chlorine-passivated (2×1) reconstruction of the germanium (001) surface, outside the reaction site, reaction SiH3CH3(g) → SiH3* + CH3* (dissociative adsorption) at the two atoms of one dimer (bare Ge and bare Ge), cell cross-section 2.56 nm² parallel to the surface | r2SCAN+rVV10 (remark: not checked against measurements) | adsorption energy prior to reaction, negative for binding: -0.94 eV | reaction energy from separated reactants to product: -1.79 eV